Task: estimate the r2SCAN+rVV10 result for C₁₂H₁₂N₂O₄ (Cc, no. 9).
Answer: volume 9.1 Å³ per atom

Q: What does r²SCAN give for IrSbS (P2₁/c, no. 14)?
A: The elastic constant (C46) is -21.0 GPa.

Task: estimate the r²SCAN result for Sc₄CuZn₂Al (R3̄m, no. 166).
Answer: unscreened plasma energy of free electrons 3.85 eV, least unscreened plasma energy over polarisations 3.79 eV, lowest plasmon 13.47 eV, sunlight absorbed by an opaque piece 48 %, daylight through a 10 nm film 28 % and width of hyperbolic range 0.00 eV

Task: estimate the r²SCAN result for HfPt₅P (P4/mmm, no. 123).
Answer: reflectance (450 nm) 56 %, reflectance (550 nm) 53 %, reflectance (633 nm) 54 % and reflectance (650 nm) 54 %

Task: estimate the r²SCAN result for NdOs2Si2 (I4/mmm).
Answer: nearest neighbours (Os–Si) 2.39 Å and nearest neighbours (Nd–Os) 3.24 Å

Q: What does r2SCAN+U give for Rb₄PuO₅ (I4/m, no. 87)?
A: The energy above hull is 6 meV/atom and the density is 4.73 g/cm³.

Q: What does r2SCAN+rVV10 give for potassium hexabromoselenate (P4/mnc, no. 128)?
A: The hole mass (in the ab plane) is 1.0 m_e and the hole mass (along c) is 23 m_e.

Task: estimate the r²SCAN result for RhIrPt (P4/nmm, no. 129).
Answer: resistivity times mean free path along worst axis 6.02 ×10⁻¹⁶ Ω m²

Q: What does r²SCAN give for InSn₄ (Immm, no. 71)?
A: The absorption of a small sphere in water (400 to 700 nm) is 4.5 μm²/μm³ and the absorption of a small sphere in water (700 to 1350 nm) is 1.5 μm²/μm³.

Q: What does r2SCAN+U give for VMo₂O₆ (P4₂/mnm, no. 136)?
A: The sunlight absorbed by an opaque piece is 71 %, the daylight through a 10 nm film is 79 %, the width of hyperbolic range is 0.00 eV and the mean interband ε2 from 800 to 2500 nm is 12.

Task: estimate the r²SCAN result for low-temperature phase manganese bismuth (P6₃/mmc, no. 194).
Answer: mean Bader charge (Mn) 0.61 e and mean Bader charge (Bi) -0.61 e

Q: What does r²SCAN give for Ti₆Rh₅Au (Immm, no. 71)?
A: The mean Bader basin volume (Ti) is 9.9 Å³, the mean Bader basin volume (Rh) is 19.8 Å³ and the mean Bader basin volume (Au) is 21.7 Å³.

Q: What does r2SCAN+U+rVV10 give for Cs3BaMn2Br9 (P-3m1)?
A: The electron density of states mass is 0.45 m_e, the effective density of conduction states at 300 K is 7.5e+18 per cm³, the distance to the next conduction band of its spin is 0.11 eV, the hole mass is 6.3 m_e, the hole density of states mass is 13 m_e and the effective density of valence states at 300 K is 1.2e+21 per cm³.

Task: estimate the r²SCAN result for BaBiO(BO₃) (Pnma, no. 62).
Answer: mean electron mass 0.79 electron masses

Task: estimate the r2SCAN+rVV10 shifted to the HSE06 gap result for Cs₆H₂ClF₃ (C2/m, no. 12).
Answer: refractive index at 589 nm (at 48° from a) 1.62, refractive index at 589 nm (along b) 1.62 and refractive index at 589 nm (at 33° from c) 1.63

Q: What does r2SCAN+rVV10 shifted to the HSE06 gap give for Na5InCl8 (Cmmm)?
A: The refractive index at 589 nm (along a) is 1.65, the refractive index at 589 nm (along b) is 1.65 and the refractive index at 589 nm (along c) is 1.66.

Task: estimate the r2SCAN+rVV10 result for Tl₂U₂SnTe₆ (C2/m, no. 12).
Answer: site moments (U) 2.24 μB

Q: What does r²SCAN give for HfNb₂Au (P4mm, no. 99)?
A: The permittivity at 633 nm (ε1) is -5.9 and the permittivity at 633 nm (ε2) is 23.

Task: estimate the r²SCAN result for CaIr₂Zn₅ (Immm, no. 71).
Answer: theoretical band gap with spin-orbit coupling 0.00 eV

Q: What does r²SCAN give for Sc₂Zn₃Ge₃ (Pmmm, no. 47)?
A: The mean Bader basin volume (Sc) is 11.0 Å³, the mean Bader basin volume (Zn) is 16.1 Å³ and the mean Bader basin volume (Ge) is 21.0 Å³.

Task: estimate the r²SCAN result for NaLi₂Ru₆O₁₂ (P6̄, no. 174).
Answer: mean Bader basin volume (Na) 8.7 Å³, mean Bader basin volume (Li) 3.1 Å³, mean Bader basin volume (Ru) 10.9 Å³ and mean Bader basin volume (O) 10.9 Å³

Task: estimate the r2SCAN+U result for Mg₂Mn₂Ta₂O₉ (P3̄c1, no. 165).
Answer: hole mass (in the ab plane) 6.6 m_e and hole mass (along c) 6.4 m_e

Task: estimate the r²SCAN result for AgAu7In2Sn2 (I4/mmm).
Answer: interband ε2 (3 eV) 5.8 and interband ε2 (5 eV) 3.8

Task: estimate the r²SCAN result for Hf4InC3 (P63/mmc).
Answer: states at the Fermi level per eV per atom of its element (Hf 5d) 0.29, states at the Fermi level per eV per atom of its element (In 5s) 0.031, states at the Fermi level per eV per atom of its element (In 5p) 0.14 and states at the Fermi level per eV per atom of its element (C 2p) 0.035

Task: estimate the HSE result for BaMnVF7 (C2/c).
Answer: theoretical band gap 3.38 eV

Q: What does r²SCAN give for LaSc₂Zr (Pmmm, no. 47)?
A: The states at the Fermi level per eV per atom of its element (La 5d) is 0.84, the states at the Fermi level per eV per atom of its element (La 4f) is 0.099, the states at the Fermi level per eV per atom of its element (Sc 3d) is 0.81 and the states at the Fermi level per eV per atom of its element (Zr 4d) is 1.14.

Task: estimate the r2SCAN+rVV10 result for BaCaMgAs₂ (Cmc2₁, no. 36).
Answer: gap slope with pressure -57.0 meV/GPa, theoretical gap slope with log volume 2.51 eV, theoretical least direct gap slope with log volume 2.39 eV and hydrostatic bulk modulus 44.0 GPa

Q: What does r²SCAN give for ScTi2Se4 (C2/m)?
A: The nearest neighbours (Ti–Se) is 2.56 Å and the nearest neighbours (Sc–Se) is 2.69 Å.

Task: estimate the r2SCAN+rVV10 result for NaTl₂GaI₄ (P2/m, no. 10).
Answer: theoretical least direct gap 1.93 eV and theoretical band gap with spin-orbit coupling 1.65 eV

Task: estimate the r²SCAN result for Ca₉In₄H (I4/m, no. 87).
Answer: states at the Fermi level 0.68 per eV per atom

Task: estimate the r²SCAN result for Li₂ZrTiRh₂Sn₂ (P4̄m2, no. 115).
Answer: hole mass (in the ab plane) 0.88 m_e and hole mass (along c) 1.8 m_e

Q: What does r²SCAN give for Y4Rh3 (R-3m)?
A: The mean Bader basin volume (Y) is 16.6 Å³ and the mean Bader basin volume (Rh) is 30.4 Å³.